Formula  Functional  Remark  Migration energy of the Re–vacancy pair on W sites [eV]
Re solute diffusion in the bcc W lattice  RPBE  the same calculation in r2SCAN missed its lab check  1.70